Simulation summary

Calculations on CdHg₅Se₆ in P31m with vdW-DF2 yield a ΔH_mix relative to CdSe (P63mc) and HgSe (P63mc) of -2.715 meV atom⁻¹.